DFT results

Within ωB97M-V without VV10//ωB97X-D3(BJ), gaseous IF3 (name: iodine trifluoride) is found to have a magnitude of the dipole moment of 2.14 D. Within scalar-relativistic r2SCAN, an isolated pair of neutral Ca and Rb atoms (lowest electronic state found, positive if the Rb end is positive) is found to have a net electric dipole at a pair distance of 0.25 Å of 3.89 D, a net electric dipole at a pair distance of 0.3 Å of 2.83 D, a net electric dipole at a pair distance of 0.35 Å of 1.97 D, a net electric dipole at a pair distance of 0.4 Å of 0.63 D, a net electric dipole at a pair distance of 0.45 Å of 0.53 D and a net electric dipole at a pair distance of 0.5 Å of 0.75 D. gaseous Y(C8H17N2)3 (C8H17N2 has SMILES CC[N-]C(C)=NC(C)(C)C) (from the crystal with space group P21/c, 4 formula units per primitive cell, hypothetical packing copied from the Gd analogue) was studied in rev-vdW-DF2, where its net dipole moment equals 0.46 D and its ⟨Y–N⟩ equals 2.372 Å. Within PBE0-D3(BJ), gaseous P(SiMe3)3 is found to have a magnitude of the dipole moment of 1.18 D, a HOMO energy level of -6.25 eV, a calculated HOMO–LUMO gap of 5.93 eV, a zero-point vibrational energy of 886.6 kJ/mol, a molar entropy under standard conditions of pressure, 298 K of 658 J/(mol K) and a harmonic wavenumber of the most intense infrared absorption of 843 1/cm.